Q: What does DFT (PBEsol) give for intermetallic Na4Ni5Pd (Cm, #8)?
A: The average distance between Pd and its 4 nearest neighbours is 2.413 Å and the average distance between Ni and its 4 nearest neighbours is 2.328 Å.

Task: estimate the r2SCAN meta-GGA result for MnPdPt2O6 (Cmmm) (remark: not the ground state).
Answer: average distance between Pd and its 4 nearest neighbours 1.980 Å